Calculations on a 5-layer stack of WSe2 in AbA CaC BcB AbA BaB stacking (site order: bottom to top, uppercase = anion) with r2SCAN+rVV10 (remark: not checked against measurements) yield a CBM energy at 0.53 of the distance from Γ to K, referenced to the top-surface vacuum level of -3.788 eV, a fraction of the CBM probability density in layer 1 from the bottom of 2 %, a fraction of the CBM probability density in layer 2 from the bottom of 8 %, a fraction of the CBM probability density in layer 3 from the bottom of 24 %, a fraction of the CBM probability density in layer 4 from the bottom of 43 % and a fraction of the CBM probability density in layer 5 from the bottom of 23 %.

With rev-vdW-DF2 with spin-orbit coupling, we obtain for 5-layer MoS$_2$ with AbA BcB CaC AbA BcB stacking (site order: bottom to top, uppercase = anion) (remark: not checked against measurements) a CBM energy at 0.56 of the distance from Γ to K, referenced to the top-surface vacuum level of -4.753 eV, a fraction of the CBM probability density in layer 1 from the bottom of 30 %, a fraction of the CBM probability density in layer 2 from the bottom of 40 %, a fraction of the CBM probability density in layer 3 from the bottom of 22 %, a fraction of the CBM probability density in layer 4 from the bottom of 7 % and a fraction of the CBM probability density in layer 5 from the bottom of 1 %.